First-principles data

delta-Sb₂Te, Ca-on-Sb substitution (site 1 of 3), 1 in 24 by r2SCAN+D3(BJ)-ATM → near-Fermi-level density of states (DOS, window half-width ≈ 0.4 eV) 0.199 states/eV per atom
purple plague (gold dialuminide) (Fm-3m), Mo-on-Au substitution, 12.5% Mo by HSE → near-Fermi-level density of states (DOS, window half-width ≈ 0.4 eV) 0.272 states/eV per atom
Rh₃Pt (Pm-3m) by GGA-PBEsol → near-Fermi-level density of states (DOS, window half-width ≈ 0.4 eV) 1.479 states/eV per atom
Ti₄C₃O (Cmmm), neutral Ti-site vacancy (next to 4 C and 2 O), 32-atom cell by LDA → near-Fermi-level density of states (DOS, window half-width ≈ 0.4 eV) 0.274 states/eV per atom
InB2P2As (P3m1), Sb substituting for As, 1 in 4 by TASK → near-Fermi-level density of states (DOS, window half-width ≈ 0.4 eV) 0.071 states/eV per atom
ZrSnS₂Te₂ (P3m1), In-on-Sn substitution (next to 6 S), 1 in 8 by MS-PBEl → near-Fermi-level density of states (DOS, window half-width ≈ 0.4 eV) 0.303 states/eV per atom
Fe3Co3Pt2 (Fmmm) by GGA-PBEsol → near-Fermi-level density of states (DOS, window half-width ≈ 0.4 eV) 1.080 states/eV per atom, DOS spin polarization near EF -31.42 %, Hill-averaged shear modulus GH 102.6 GPa, aggregate Young's modulus Y (VRH) 264.1 GPa, largest on-site spin moment 2.711 μ_B, Poisson's ratio νH in the Hill approximation 0.287
Ca₃Mg₈La (R3m) by r²SCAN → near-Fermi-level density of states (DOS, window half-width ≈ 0.4 eV) 0.684 states/eV per atom